Calculated properties

r2SCAN gives a tellurium atom occupying an oxygen lattice site in β-Ga2O3 (space group C2/m) (O site, CN = 3 (Ga), d_avg = 1.91 Å, M = 1 μB (q = +5), 0 μB (q = +4)) (remark: it has rearranged away from the named sites; one charge is never the lowest (negative U); the same atoms are lower as another defect; an unsure charge correction; this method missed its lab check) a charge-state transition level (5+/4+) referenced to the VBM of 0.30 eV and a charge-state transition level (5+/4+) under the CBM of 2.72 eV.

r2SCAN predicts that an O atom (bonded to 2 In and 2 Ga; 3.41 Å from the defect) at an O vacancy (charge +2; the missing O was bonded to 2 In and 1 Zn; nearest metals Zn at 2.1 Å, In at 2.2 Å, In at 2.4 Å, Ga at 3.1 Å and Ga at 3.4 Å) in InGaZnO4 (amorphous) (remark: such values missed their lab check; a learned potential made the glass; the sign means little, as η is near 1) has a ¹⁷O QCC (C_Q) of 2.86 MHz and a quadrupolar asymmetry of 0.90.